First-principles data

hybrid DFT (HSE06) run on Cu2InAlSe4 in I-4, +1.5% biaxial strain in the (001) plane (remark: without LO-TO splitting) finished: top zone-centre optical mode = 347 cm⁻¹